Simulation summary

When RuGe (Pnma) (lattice parameters set to NiGe values) is calculated with PET-OMAD-S (machine-learned potential), the ω_max(Γ) of the simulation cell is 332.2 cm⁻¹.
When BaMgSbH (P3m1) is calculated with DFT-PBEsol, the ω_max(Γ) of the simulation cell is 947.3 cm⁻¹.
We ran PET-MAD-S 1.6 (machine-learned potential) on TiNbPd4 (Cmmm) and found that its ω_max(Γ) of the simulation cell is 251.2 cm⁻¹.
When CsK2Bi (Immm) is calculated with DFT-PBEsol (remark: doubtful: the cells may differ in a second way, such as a distortion that only some of them made, so their differences needn't come from the stated change), the ω_max(Γ) of the simulation cell is 120.9 cm⁻¹.
When Cs2Rb2Li2BiSb (Pm) is calculated with DFT-r2SCAN, the ω_max(Γ) of the simulation cell is 430.1 cm⁻¹ and the ΔH_mix relative to CsRbLiSb (P21/m) and CsRbLiBi (P21/m) is 0.204 meV atom⁻¹.
When LiMgGaO3 (Imm2) is calculated with DFT-PBEsol, the ω_max(Γ) of the simulation cell is 583.6 cm⁻¹.
When Na2Ca2AsP (P-4m2) is calculated with r2SCAN+D3(BJ), the ω_max(Γ) of the simulation cell is 259.3 cm⁻¹.
When Sn2S3Te (P-3m1) is calculated with rVV10, the ω_max(Γ) of the simulation cell is 276.8 cm⁻¹.
When Be2Hg4Te5Se (Cm) is calculated with DFT-HSE06, the ω_max(Γ) of the simulation cell is 468.1 cm⁻¹ and the ΔH_mix relative to BeHg2Te3 (Cmc21) and BeHg2Se3 (Cmc21) is 2.771 meV atom⁻¹.
We ran DFT-PBEsol on Sr3SSe2 (Immm) and found that its ω_max(Γ) of the simulation cell is 211.9 cm⁻¹.
We ran r2SCAN+D3(BJ)-ATM on ZrGeO4 (zirconium germanate) (Cmmm) and found that its ω_max(Γ) of the simulation cell is 811.2 cm⁻¹.
When PbCu2O2 (I4_1/amd) is calculated with MACE-MPA-0 (machine-learned potential), the ω_max(Γ) of the simulation cell is 574.0 cm⁻¹.